DFT results

Calculations on the (1 1 0) surface plane of CdHg₂Se₂Te in Cmc2₁ (6.6 Å thick film) with r2SCAN yield an E_surf of 0.20 J m-2.

With PET-OMat-S (machine-learned potential), we obtain for Ni₃AgSn₃ in Cm an enthalpy of formation of -0.10 eV atom⁻¹.

With r2SCAN+SOC, we obtain for neutral Ta on the Al site (next to 6 Al and 6 Ta) in ZrTa₃Al₂C₂ in P3m1 (supercell size: 32 atoms, reference: pure elements) a formation enthalpy of 1.09 eV.

Calculations on the (010) surface of La2Cu2O5 in Pbam (15.6 Å film) with PBEsol yield an E_surf of 0.65 J m-2.

Calculations on Co₅NiGa₆ in Cmmm with PBEsol yield a longitudinal wave speed cL in a polycrystal of 5.369 km s⁻¹, a speed of sound (shear waves, polycrystal) of 2.437 km s⁻¹ and a Debye temperature (elastic) of 361.8 K.

With PBEsol, we obtain for the (101̄0) surface plane of Ti₆PtTe₂ in P6̄2m (12.5 Å thick film) an E_surf of 1.46 J m-2.

With PBEsol, we obtain for IrNi₅ in C2/m an incompressibility of 243 GPa.

With LDA, we obtain for the (1 0 0) surface plane of SrNi₂Sb₂ in P4/nmm (6.7 Å thick film) a work function φ of 3.71 eV.

With r2SCAN, we obtain for V₂MnRu₃ in P4/mmm (remark: not the ground state) a C13 of 141.2 GPa, a C33 of 313.2 GPa, a C44 of 109.0 GPa, a maximum spin magnetic moment on a single atom of 3.973 μB, a VRH Poisson's ratio of 0.288 and a longitudinal wave speed cL in a polycrystal of 6.254 km s⁻¹.

Calculations on the (1 0 0) surface plane of Al₂BAs₃ in I4̄m2 (9.4 Å thick film) with SCAN+rVV10 (remark: doubtful: it includes the strain energy of another functional's geometry) yield an E_surf of 0.93 J m-2.

Calculations on YFe₄Ni₈ in C2/m with r2SCAN+rVV10 yield an average DOS within approximately ±0.4 eV of the Fermi level of 0.786 states/eV per atom, an electron spin polarization in an energy window around EF of -57.71 % and a maximum spin magnetic moment on a single atom of 2.903 μB.

Calculations on Ca₂Pd₆As₃ in P6̄2m with r2SCAN yield a unit cell dimension a of 7.350 angstrom, a unit-cell parameter c of 4.354 angstrom, a mass per unit volume of 7.691 g/cm³, a mean distance to the closest neighbouring atom of 2.558 angstrom and a minimum atomic pair distance r_min of 2.460 angstrom.

Calculations on a Cd substitutional on Ge in orthorhombic copper germanium selenide in Imm2 (1 out of 5) with PBEsol (remark: doubtful: it relaxed to a cell whose proportions differ from the given one's by over 8%) yield a substitutional energy of -0.32 eV.

With PBEsol, we obtain for a Cd substitutional on Tl in TlO₄Br in Pnma (1 out of 4) (remark: doubtful) a substitutional energy of 0.75 eV.

With OFR2, we obtain for a Cd substitutional on Ga in pentamagnesium digallide in C2/c (1 out of 8) a substitutional energy of 0.33 eV.

Calculations on neutral In on the Au site in TiAuIn₂ in P4/mmm (cell size N_atoms = 32) with v2-sregTM yield an average DOS within approximately ±0.4 eV of the Fermi level of 0.498 states/eV per atom.

Calculations on Ga substituting for Si (next to 3 Ge, 3 Mo, 2 Si and 1 Ta) in TaMo3Ge4Si4 in Pm (12.5% Ga) with r2SCAN yield an average DOS within approximately ±0.4 eV of the Fermi level of 0.290 states/eV per atom.

Calculations on a vanadium substitutional on Hf (site 1 of 2) in Hf₄Zr₂C₅ in R3̄m (1 out of 12) with r2SCAN yield an average DOS within approximately ±0.4 eV of the Fermi level of 0.413 states/eV per atom.

Calculations on the (100) surface of Mg5STe4 in I-4m2 (4.5 Å film) with optB86b-vdW (remark: doubtful: the cells may differ in a second way, such as a distortion that only some of them made, so their differences needn't come from the stated change) yield an electron affinity χ of 3.36 eV.

With r2SCAN, we obtain for the (1 1 0) surface plane of TiHfCN in P4/mmm (6.6 Å thick film) a mean distance to the closest neighbouring atom of 2.162 angstrom, a film thickness measured between the outermost atomic centers of 4.498 angstrom and a minimum atomic pair distance r_min of 2.065 angstrom.

Calculations on the (0 0 1) surface plane of silicon dioxide in P2₁/c (12.3 Å thick film) with r2SCAN+D3(BJ)-ATM yield an E_surf of 0.78 J m-2. As measured, SiO2 (phase not stated) has a mean surface energy of 0.287 J/m² (surface free energy in vacuo).

Calculations on the (1 1 0) surface plane of Co₄Pt₃Pd₂Ni in P4/mmm (3.8 Å thick film) with EAM (force field) yield an E_surf of 2.31 J m-2.

Calculations on the (1 1 0) surface plane of CrZn₄ in I4/m (12.6 Å thick film) with vdW-DF (remark: doubtful: it includes the strain energy of another functional's geometry) yield an E_surf of 1.13 J m-2.

With N12, we obtain for an Al substitutional on Ga in Sc₅Pt₄Ga in P4/mmm (1 out of 4) (remark: doubtful: it includes the strain energy of another functional's geometry) a substitutional energy of 0.43 eV.